When the band of the O-H stretch of OH bonded to Ga (one mode per cell) at the reacting site after the step O-H* + O-ZnEt* → (O)2Zn* + C2H6 (earlier: ZnEt2 binds at O-H and loses Et as C2H6) on a-InGaZnO4 with 6.9 surface OH sites per nm² (1.2 nm² cell) is calculated with r²SCAN+rVV10 (remark: such values missed their lab check in r2SCAN+rVV10; one small patch, and a learned potential made the glass; the product may have lower forms), the harmonic vibrational frequency is 3805 1/cm, the anharmonicity-corrected wavenumber (Morse model) is 3619 1/cm and the harmonic freq. (deuterated, H → D) is 2770 1/cm.
We ran r²SCAN+rVV10 on the band of the bend of GeH bonded to three Ge (2 modes per cell) at the reacting site after the step PH3(g) → PH2* + H* (at the two atoms of one dimer (bare Ge and bare Ge)) on clean Ge(001)-(2×1) surface (2.6 nm² cell) (remark: the product may have lower forms) and found that its intensity-weighted ⟨ν̃_harm⟩ is 566 1/cm and its harmonic freq. (deuterated, H → D) is 404 1/cm.
We ran GGA-PBEsol on the band of the O-H stretch of hydrogen-bonded OH bonded to Si (one mode per cell) at the reacting site after the step O-H* + O-MoOCl3* → (O)2MoOCl2* + HCl (earlier: MoOCl4 binds at O-H and loses Cl as HCl) on amorphous SiO2 with 4.1 OH per nm² (1.5 nm² cell) (remark: such values missed their lab check in r2SCAN+rVV10; one small patch, and a learned potential made the glass; another conformer than in r2SCAN+rVV10; the product may have lower forms) and found that its harmonic vibrational frequency is 3267 1/cm.
When the band of the C-C stretch of CH bonded to two C and Ru (the lower in wavenumber of 2 such; one mode per cell) at the reacting site after the step O-H* + RuCp2 → O-Ru(C5H5)* + CpH on hydroxylated monoclinic HfO2(-111), with 2.3 terminal OH and 2.3 bridging OH per nm² (1.3 nm² cell) is calculated with rev-vdW-DF2 (remark: such values missed their lab check in r2SCAN+rVV10; the product may have lower forms), the harmonic vibrational frequency is 1098 1/cm.